Simulation summary

r2SCAN+rVV10 run on SnGeSe2 (P21/c, No. 14), 2D sheet, 1 layer finished: computed electronic band gap = 1.49 eV
hybrid DFT (HSE06) run on Na2PtSe2 (Cmc21, No. 36), (100) surface, 7.4 Å film finished: computed electronic band gap = 1.53 eV
DFT (LDA) run on SrCa4Bi2O2 (Pmm2, No. 25) finished: computed electronic band gap = 0.49 eV
DFT (r2SCAN) run on SrSeO3 (Pnma) finished: computed electronic band gap = 4.42 eV